First-principles data

Nb5Mo7Pt2Al2 in Pm, neutral Al-site vacancy (VAl) (next to 7 Mo and 5 Nb), 32-site supercell, all Δμ = 0 relative to the elemental phases by GGA-PBEsol -> formation energy 4.2 eV
CsRb2BiF6 in R3, neutral F-site vacancy (VF) (site 2 of 2), 40-site supercell, all Δμ = 0 relative to the elemental phases by r²SCAN (remark: doubtful: it includes the strain energy of another functional's geometry) -> formation energy 5.3 eV
Na2MnSiO4 in Pc, neutral Na-site vacancy (VNa) (site 2 of 2), 32-site supercell, all Δμ = 0 relative to the elemental phases by r2SCAN+rVV10 (remark: doubtful: it includes the strain energy of another functional's geometry) -> formation energy 3.1 eV
MgScSe2 in P-3m1, neutral Se-site vacancy (VSe) (next to 6 Mg), 36-site supercell, all Δμ = 0 relative to the elemental phases by GGA-PBEsol -> formation energy 3.8 eV
LaY4Se5 in R-3m, neutral Y vacancy (site 1 of 2), 30-atom cell, from the pure elements by GGA-PBEsol -> formation energy 1.0 eV
SrLa2P2N6 in P-1, neutral N vacancy (site 3 of 3), 33-atom cell, from the pure elements by vdW-DF-C09 (remark: doubtful: it includes the strain energy of another functional's geometry) -> formation energy 2.7 eV
ZrPd5As in P4/mmm, neutral As on the Pd site (AsPd) (11-fold site), 28-site supercell, all Δμ = 0 relative to the elemental phases by GGA-PBEsol -> formation energy 1.7 eV
AgIn5S4Se4 in P-42m, neutral interstitial Cu atom (Cu_i), 28-site supercell, all Δμ = 0 relative to the elemental phases by r2SCAN+D3(BJ)-ATM -> formation energy 0.7 eV
Au2CuSnTe4 in I-42m, neutral interstitial H atom (H_i), 32-site supercell, all Δμ = 0 relative to the elemental phases by GGA-PBEsol -> formation energy 0.5 eV
ZnTiN2 in I-42d, neutral Zn-site vacancy (VZn), 40-site supercell, all Δμ = 0 relative to the elemental phases by r2SCAN+D3(BJ)-ATM -> formation energy 5.6 eV
K2PbZrTe4 in P2/m, neutral Pb on the Te site (PbTe) (next to 3 K, 1 Pb and 2 Zr), 32-site supercell, all Δμ = 0 relative to the elemental phases by rVV10 (remark: doubtful: it includes the strain energy of another functional's geometry) -> formation energy 2.6 eV
Y2Ni4CuP3 in P-4m2, neutral P vacancy (4-fold site), 40-atom cell, from the pure elements by MACE-MPA-0 (machine-learned potential) -> formation energy 2.9 eV
Y6In5Ga in C2/m, neutral Y on the In site (YIn) (site 2 of 3), 36-site supercell, all Δμ = 0 relative to the elemental phases by r²SCAN -> formation energy 1.0 eV
Ti6Rh7Al16 in Fm-3m, neutral Rh on the Ti site (RhTi), 29-site supercell, all Δμ = 0 relative to the elemental phases by r²SCAN -> formation energy -0.2 eV
Ru2NiCu in P2/m, neutral Ni on the Cu site (NiCu), 32-site supercell, all Δμ = 0 relative to the elemental phases by r²SCAN -> formation energy -0.3 eV
Rh4Ni in I4/mmm, neutral C interstitial, 25-atom cell, Rh-rich by r2SCAN-L (remark: doubtful: it includes the strain energy of another functional's geometry) -> formation energy 1.0 eV